Simulation summary

Task: estimate the r2SCAN result for YTiAsO [P4/nmm].
Answer: bulk modulus 94 GPa

Task: estimate the r2SCAN+rVV10 result for Ba6RhO2 [C2/m].
Answer: bulk modulus 11 GPa